Calculated properties

We ran PBEsol on r²SCAN geometries on In migration by the vacancy mechanism in Re in P63/mmc (on Re's site, paired with a vacancy of Re) (remark: not checked against measurements) and found that its migration barrier within the (001) plane is 1.95 eV, its upper bound on the migration barrier for three-dimensional diffusion is 2.05 eV, its E_saddle,max (solute hops) − E_min (solute–vacancy pair) is 1.10 eV and its vacancy–solute binding energy, positive for attraction is 0.49 eV.